Calculated properties

crystal  space group  functional  E_f [eV/atom]
tetragonal lithium thallium bromide (LiTlBr4)  I-4, No. 82  r2SCAN+rVV10  -0.94
trigonal SrGa2O3Cl2  P-3, No. 147  r2SCANh  -2.27
monoclinic Ge2Te3  C2/c, No. 15  rev-vdW-DF2  0.01
tetragonal niobium boride (Nb7B2)  P4/mbm, No. 127  r2SCAN  -0.32